Calculated properties

DFT (PBE) run on R8 Si [R-3], -0.5% uniaxial strain along [0001] finished: lattice parameter a = 9.468 angstrom, cell parameter along the c axis = 5.635 angstrom, theoretical density = 2.558 g cm⁻³, avg. NN distance rNN = 2.368 angstrom, minimum first-shell coordination distance d_min of Si = 2.363 angstrom, maximum first-shell bond length around silicon = 2.427 angstrom [experiment: unstrained Si (phase not stated): density 2.33 g/cm³ (77 K)]